{"compound": "GeO2", "space_group": "No. 12", "system": "(001) face, 19.6-Å-thick slab", "method": "r2SCAN meta-GGA", "remark": "doubtful: the cell isn't fully relaxed", "electron affinity χ [eV]": 5.47}
{"compound": "ordered Ba0.5Sr0.25Ca0.25", "space_group": "No. 99", "system": "neutral Ba_{Ca} center, supercell of 32 atoms", "method": "HSE06 hybrid DFT", "average DOS within approximately ±0.4 eV of the Fermi level [states/eV per atom]": 1.123}
{"compound": "Zr3CoNi2Al3", "system": "slab cut parallel to the (10-10) plane, roughly 12 angstroms thick, using the ordered phase's crystallographic axes, outermost nickel atoms replaced by palladium", "method": "DFT (PBEsol)", "work function φ [eV]": 3.78}
{"compound": "Li2BaAs2", "space_group": "I4/mmm", "method": "DFT (PBEsol)", "mean atomic volume [Å³ per atom]": 21.3}
{"compound": "CaScHf2N4", "space_group": "Imma", "system": "neutral Hf-on-Sc antisite, 32-atom cell", "method": "HSE12s", "average DOS within approximately ±0.4 eV of the Fermi level [states/eV per atom]": 0.164}
{"compound": "Pt2CuAl3", "space_group": "No. 115", "system": "Pd_{Pt} center, 1 of 8 replaced", "method": "r2SCAN meta-GGA", "unit-cell edge length a [Å]": 4.135, "unit-cell parameter c [Å]": 5.880, "average of the 8 shortest interatomic distances from the doping site [Å]": 2.543, "atomic volume change ΔΩ/Ω_0 [%]": -0.028}
{"compound": "CsBr3", "space_group": "No. 62", "method": "HSE06 hybrid DFT", "calculated min. direct gap [eV]": 3.574}
{"compound": "ordered Mg0.125Cd0.625Hg0.25Se", "space_group": "No. 8", "method": "HSE06 hybrid DFT", "ρ [g/cm³]": 5.841, "average nearest-neighbor distance [Å]": 2.643, "unit-cell edge length a [Å]": 28.37, "lattice parameter b [Å]": 4.340, "unit-cell parameter c [Å]": 7.507, "conventional unit cell angle β [deg]": 95.01}
{"compound": "Sc3Ir2CoSn3", "space_group": "No. 189", "method": "HSE06 hybrid DFT", "average DOS within approximately ±0.4 eV of the Fermi level [states/eV per atom]": 0.286, "spin polarization P close to the Fermi level [%]": -11.50, "largest on-site spin moment [Bohr magnetons]": 1.234}
{"compound": "ordered Zr0.75Ti0.25S2", "system": "neutral v_{Zr} center in a sheet, supercell of 36 atoms", "method": "HSE06 hybrid DFT", "calculated widest gap in the density of states around E_F [eV]": 1.858, "calculated occupied-unoccupied gap [eV]": 1.858}
{"compound": "Ca2Ir4NiP3", "space_group": "No. 115", "system": "neutral v_{Ca} center, 30-site supercell, all Δμ = 0 relative to the elemental phases", "method": "DFT-LDA", "remark": "doubtful: it includes the strain energy of another functional's geometry", "formation energy [eV]": 4.66}
{"compound": "Ni6Sb", "space_group": "No. 123", "system": "neutral Sb_{Ni} center (site 1 of 3), supercell of 28 atoms", "method": "r2SCAN+rVV10", "average DOS within approximately ±0.4 eV of the Fermi level [states/eV per atom]": 0.925, "spin polarization P close to the Fermi level [%]": -48.27, "net spin magnetic moment per cell [Bohr magnetons]": 8.571, "largest on-site spin moment [Bohr magnetons]": 0.685}
{"compound": "Cu2CrGaO4", "space_group": "No. 12", "system": "Mg_{Cu} center, 1 of 8 replaced", "method": "r2SCAN meta-GGA", "net spin magnetic moment per cell [Bohr magnetons]": 0.961, "largest on-site spin moment [Bohr magnetons]": 2.580}
{"compound": "ordered MgS0.5Se0.5", "space_group": "No. 122", "method": "PBEsol+D3(BJ)", "calculated energy band gap [eV]": 2.97}
{"compound": "GaAl2As2Sb", "space_group": "No. 44", "system": "(010) face, 18.5-Å-thick slab", "method": "HSE06 hybrid DFT", "electron affinity χ [eV]": 3.93}
{"compound": "InPS2Se2", "space_group": "No. 5", "system": "(100) face, 14.7-Å-thick slab", "method": "HSE06 hybrid DFT", "ionization energy [eV]": 6.55}